According to DFT-HSE06, Hg at the Si position in β-Si₃N₄ (#176) (charge -3, spin 1/2, about Cs symmetry, nucleus: Hg with 3 N at 2.21 to 2.42 Å, part of the defect and with the most spin) (remark: this charge is never the stable one; the isotropic part lacks core polarization) has an isotropic ¹⁹⁹Hg hyperfine coupling a of 20152 MHz and an axial ¹⁹⁹Hg hyperfine coupling b (A∥ = a + 2b) of 131 MHz.